Relaxed structures from a DFT study of the reaction O-MoCl4* + H2O2 → O-MoCl3(OOH)* + HCl (co-reactant's ligand exchange; following O-H* + MoCl5 → O-MoCl4* + HCl; the grafted Mo is bonded to one O of the surface) on α-cristobalite SiO2(101) with 4.9 single silanols per nm²

They can include metastable forms and reference structures, such as a clean host or a free molecule. Learned potentials proposed many of the starting structures, and made any amorphous part.

A slab (Cl4H15MoO64Si32, net moment 1 μB), relaxed in r2SCAN+rVV10 with the first 40 atoms held:
116
Lattice="12.8567 0 0 -2.0524 12.6918 0 0 0 25" pbc="T T F"
H 7.08 2.814 6
H 3.353 5.987 6
H -0.375 9.16 6
H 8.755 12.333 6
H 1.73 0.184 6.474
H 10.859 3.357 6.474
H 7.132 6.53 6.474
H 3.405 9.703 6.474
O 5.86 1.102 7.332
O 2.133 4.275 7.332
O 11.262 7.448 7.332
O 7.535 10.621 7.332
Si 6.589 2.542 7.355
Si 2.862 5.715 7.355
Si -0.866 8.888 7.355
Si 8.264 12.061 7.355
Si 2.254 0.294 7.843
O 9.266 0.518 7.774
Si 11.383 3.467 7.843
O 5.539 3.691 7.774
Si 7.656 6.64 7.843
O 1.812 6.864 7.774
Si 3.929 9.813 7.843
O 10.942 10.037 7.774
O 0 2.816 7.898
O 9.129 5.989 7.898
O 5.402 9.162 7.898
O 1.675 12.335 7.898
Si 5.232 0.017 8.345
O 2.383 1.84 8.29
Si 1.505 3.19 8.345
O 11.512 5.013 8.29
Si 10.634 6.363 8.345
O 7.785 8.186 8.29
Si 6.907 9.536 8.345
O 4.058 11.358 8.29
O 7.806 2.577 8.414
O 4.078 5.75 8.414
O 0.351 8.923 8.414
O 9.48 12.096 8.414
Si 1.65 8.065 8.846
Si 10.775 11.24 8.848
Si 9.102 1.718 8.85
O 10.409 2.67 8.865
Si 5.378 4.893 8.853
O 6.681 5.847 8.863
O 2.95 9.024 8.867
O -0.77 12.185 8.867
O 5.265 0.637 9.841
O 1.531 3.806 9.837
O 10.659 6.993 9.832
O 6.974 10.17 9.821
O 8.875 1.134 10.336
O 1.453 7.492 10.344
O 10.544 10.671 10.34
O 5.182 4.329 10.35
O 5.543 8.477 11.226
Si 4.669 0.401 11.318
O 0.17 2.107 11.316
Si 0.934 3.531 11.309
O 9.328 5.264 11.28
Si 10.052 6.709 11.301
Si 6.341 9.885 11.269
O 1.815 11.672 11.289
O 5.309 11.079 11.602
O 3.659 1.585 11.711
O -0.112 4.709 11.676
O 9.01 7.877 11.687
Si 9.447 1.284 11.843
O 10.917 0.629 11.931
Si 5.737 4.506 11.864
Si 2.006 7.643 11.855
O -0.299 10.171 11.941
Si 11.07 10.826 11.858
O 7.204 3.852 11.998
O 3.482 7.036 12.011
O 9.587 2.837 12.267
O 5.864 6.063 12.28
Si 5.017 7.43 12.35
O 2.104 9.215 12.276
Si 1.217 10.548 12.251
O -1.63 12.362 12.32
O 5.838 0.349 12.431
Si 12.418 1.042 12.381
O 2.118 3.578 12.402
Si 8.733 4.208 12.362
O 11.252 6.732 12.39
O 7.495 9.878 12.393
O 8.434 0.5 12.832
Si 3.44 2.749 12.831
O 4.724 3.732 12.848
Si -0.289 5.88 12.774
O 0.995 6.861 12.837
Si 8.812 9.032 12.816
O 10.096 10.012 12.839
Si 5.122 12.182 12.767
O 5.23 8.052 13.834
O 1.297 11.205 13.796
O 12.489 1.609 13.89
O 8.786 4.832 13.856
H 5.035 8.983 14.002
H -0.413 2.553 14.066
O 4.941 11.323 14.132
H 9.642 5.044 14.239
O -0.517 5.147 14.213
O 3.139 2.151 14.294
O 8.66 8.422 14.301
H 7.839 7.964 14.503
H 3.812 1.674 14.792
H 4.524 11.741 14.899
H -0.183 5.588 14.998
Cl -0.253 9.132 15.301
Mo 1.223 10.883 15.555
Cl 2.752 12.636 16.063
Cl 2.716 9.457 16.449
Cl -0.272 11.948 16.836

A slab (Cl3H16MoO66Si32, net moment 1 μB), relaxed in r2SCAN+rVV10 with the first 40 atoms held:
118
Lattice="12.8567 0 0 -2.0524 12.6918 0 0 0 25" pbc="T T F"
H 7.08 2.814 6
H 3.353 5.987 6
H -0.375 9.16 6
H 8.755 12.333 6
H 1.73 0.184 6.474
H 10.859 3.357 6.474
H 7.132 6.53 6.474
H 3.405 9.703 6.474
O 5.86 1.102 7.332
O 2.133 4.275 7.332
O 11.262 7.448 7.332
O 7.535 10.621 7.332
Si 6.589 2.542 7.355
Si 2.862 5.715 7.355
Si -0.866 8.888 7.355
Si 8.264 12.061 7.355
Si 2.254 0.294 7.843
O 9.266 0.518 7.774
Si 11.383 3.467 7.843
O 5.539 3.691 7.774
Si 7.656 6.64 7.843
O 1.812 6.864 7.774
Si 3.929 9.813 7.843
O 10.942 10.037 7.774
O 0 2.816 7.898
O 9.129 5.989 7.898
O 5.402 9.162 7.898
O 1.675 12.335 7.898
Si 5.232 0.017 8.345
O 2.383 1.84 8.29
Si 1.505 3.19 8.345
O 11.512 5.013 8.29
Si 10.634 6.363 8.345
O 7.785 8.186 8.29
Si 6.907 9.536 8.345
O 4.058 11.358 8.29
O 7.806 2.577 8.414
O 4.078 5.75 8.414
O 0.351 8.923 8.414
O 9.48 12.096 8.414
Si 9.103 1.719 8.85
Si 1.647 8.063 8.842
Si 10.778 11.24 8.847
O 10.41 2.67 8.865
Si 5.378 4.894 8.854
O 6.682 5.847 8.863
O 2.951 9.017 8.868
O -0.774 12.192 8.866
O 5.264 0.657 9.829
O 1.54 3.804 9.838
O 10.667 6.991 9.833
O 6.952 10.156 9.834
O 8.888 1.142 10.34
O 1.417 7.447 10.316
O 10.569 10.668 10.341
O 5.185 4.344 10.359
O 9.305 5.259 11.25
O 1.841 11.656 11.249
Si 4.672 0.39 11.306
O 0.148 2.115 11.3
Si 0.942 3.529 11.305
Si 10.045 6.697 11.291
O 5.57 8.447 11.259
Si 6.341 9.872 11.299
O 3.638 1.562 11.7
O -0.106 4.706 11.671
O 9.013 7.871 11.68
O 5.312 11.054 11.671
Si 1.981 7.63 11.816
Si 9.43 1.298 11.855
Si 5.717 4.516 11.881
Si -1.742 10.816 11.854
O 10.907 0.65 11.974
O 7.187 3.869 12.027
O 3.444 6.973 11.958
O -0.26 10.18 11.968
O 2.134 9.196 12.175
Si 12.424 1.032 12.348
O 9.576 2.852 12.282
O 5.838 6.069 12.323
Si 4.951 7.419 12.342
Si 1.278 10.553 12.273
O -1.624 12.365 12.309
O 5.854 0.371 12.398
O 2.106 3.538 12.415
Si 8.721 4.225 12.359
O 11.227 6.695 12.4
O 7.514 9.864 12.409
O 8.43 0.512 12.839
Si 3.447 2.716 12.833
O 4.694 3.738 12.848
Si -0.293 5.873 12.77
O 0.967 6.879 12.828
Si 8.843 9.027 12.81
O 10.12 10.015 12.83
Si 5.108 12.198 12.805
O 8.81 4.889 13.838
O 5.019 8.173 13.785
O 1.426 11.18 13.771
O 12.57 1.617 13.878
H 12.405 2.556 14.028
H 9.682 5.049 14.211
O -0.502 5.125 14.209
O 3.324 2.118 14.32
O 8.743 8.411 14.3
H 5.077 10.597 14.349
O 4.874 11.533 14.259
H 4.261 8.109 14.377
H 2.772 1.341 14.48
H 8.077 7.738 14.464
H -0.142 5.553 14.989
O -0.18 12.454 15.116
H 0.305 0.715 15.287
Mo 0.882 10.912 15.532
Cl 2.124 8.901 15.582
O 0.798 0.153 15.933
Cl -1.007 9.789 15.933
Cl 1.988 11.868 17.204
